When LiBa2AgO4 [P4/mmm] is calculated with r2SCAN meta-GGA, the electron effective mass in the ab plane is 0.79 m_e and the effective mass of electrons along the crystallographic c axis is 11 m_e.
When C10H10N4O3 [C2] is calculated with r²SCAN+rVV10, the electron m* (∥ b) is 5.8 m_e and the a-axis electron effective mass is 6.6 m_e.
We ran r²SCAN+rVV10 on C7H7IO [Pca21] and found that its a-axis electron effective mass is 2.5 m_e and its electron m* (∥ b) is 2.9 m_e.
We ran r2SCAN meta-GGA on RaTc2O8 [C2/m] and found that its effective mass of electrons at an angle of 17° to the normal of the (100) plane is 2.4 m_e, its electron m* at 17° relative to the c axis is 3.6 m_e and its electron m* (∥ b) is 21 m_e.
We ran r²SCAN+rVV10 on C4H10Cl2GaN [P21/c] and found that its electron effective mass in a direction tilted 12 degrees from the a axis is 0.62 m_e, its me* (12° from c*) is 0.81 m_e and its electron m* (∥ b) is 0.99 m_e.
When MgHfSe3 [Cmc21] is calculated with r²SCAN+rVV10, the a-axis electron effective mass is 0.31 m_e, the effective mass of electrons along the crystallographic c axis is 5.0 m_e and the electron m* (∥ b) is 20 m_e.
We ran r²SCAN+rVV10 on copper(I) iodide [P3m1] and found that its electron effective mass in the ab plane is 0.30 m_e and its effective mass of electrons along the crystallographic c axis is 0.19 m_e. As measured, CuI (F-43m) has an electron mass of 0.33 m_e and an electron mass of 0.3 m_e (from emission band temperature shift, exciton-electron collision emission).
We ran r2SCAN meta-GGA on Ga2Ge2O7 [P21/c] and found that its effective mass of electrons at an angle of 19° to the normal of the (100) plane is 0.31 m_e, its electron m* (∥ b) is 0.32 m_e and its electron m* at 19° relative to the c axis is 0.33 m_e.
When Ba2Cu2NpS5 [C2/m] is calculated with r2SCAN meta-GGA, the electron m* (∥ b) is 3.4 m_e and the me* (18° from c*) is 11 m_e.
When Li2ZrTeO6 [R3] is calculated with r2SCAN meta-GGA, the electron effective mass in the ab plane is 0.85 m_e and the effective mass of electrons along the crystallographic c axis is 0.70 m_e.
When NaNpPo2 [R-3m] is calculated with r²SCAN+rVV10, the electron effective mass in the ab plane is 0.28 m_e and the effective mass of electrons along the crystallographic c axis is 0.73 m_e.
When Ca2PbSnS4 [P2/m] is calculated with r2SCAN meta-GGA, the electron m* (∥ b) is 0.26 m_e, the a-axis electron effective mass is 0.27 m_e and the me* (⊥ ab) is 0.86 m_e.
When lithium chromate(V) [P212121] is calculated with r²SCAN+U, the a-axis electron effective mass is 14 m_e, the effective mass of electrons along the crystallographic c axis is 25 m_e and the electron m* (∥ b) is 46 m_e.
When HgCdI2 [R3m] is calculated with r²SCAN+rVV10, the electron effective mass in the ab plane is 0.43 m_e and the effective mass of electrons along the crystallographic c axis is 0.45 m_e.
We ran r2SCAN meta-GGA on CsBaNp2O7 [P4/mmm] and found that its electron effective mass in the ab plane is 2.0 m_e.
We ran r²SCAN+rVV10 on Rb3Pb2NpS6 [C2/m] and found that its electron effective mass in a direction tilted 2 degrees from the a axis is 8.1 m_e, its me* (2° from c*) is 16 m_e and its electron m* (∥ b) is 20 m_e.
We ran r²SCAN+rVV10 on C30H14CuF8O4 [P-1] and found that its conduction-band effective mass along the [1−10] axis is 17 m_e.
When LiBiP2O7 [P21] is calculated with r2SCAN meta-GGA, the effective mass of electrons at an angle of 7° to the normal of the (100) plane is 1.6 m_e, the electron m* (∥ b) is 1.8 m_e and the electron m* at 7° relative to the c axis is 3.5 m_e.
When KAs4O6(N3) [P6/mmm] is calculated with r2SCAN meta-GGA, the electron effective mass in the ab plane is 0.35 m_e and the effective mass of electrons along the crystallographic c axis is 0.94 m_e.
We ran r²SCAN+rVV10 on C15H14INO [P21] and found that its electron m* (∥ b) is 4.0 m_e, its effective mass of electrons at an angle of 2° to the normal of the (100) plane is 7.0 m_e and its electron m* at 2° relative to the c axis is 18 m_e.
We ran r²SCAN+U on Mn(VO)2(PO4)2 [P21/c] and found that its effective mass of electrons along the crystallographic c axis is 4.1 m_e.
When CaSbO2I [Cmcm] is calculated with r2SCAN meta-GGA, the effective mass of electrons along the crystallographic c axis is 0.59 m_e, the electron m* (∥ b) is 0.67 m_e and the a-axis electron effective mass is 1.5 m_e.
We ran r2SCAN meta-GGA on DyCu3S3 [R-3] and found that its electron effective mass in the ab plane is 0.80 m_e and its effective mass of electrons along the crystallographic c axis is 0.76 m_e.
When KSrTaS4 [P21/m] is calculated with r²SCAN+rVV10, the electron m* (∥ b) is 0.68 m_e, the electron m* at 14° relative to the c axis is 1.4 m_e and the effective mass of electrons at an angle of 14° to the normal of the (100) plane is 4.1 m_e.